Simulation summary

DFT (r2SCAN) run on Mg4RhIrIn2 [P-6m2, no. 187] finished: mean Bader atomic volume of magnesium = 6.9 Å3, mean Bader atomic volume of rhodium = 36.2 Å3, mean Bader atomic volume of iridium = 39.8 Å3, mean Bader atomic volume of indium = 25.1 Å3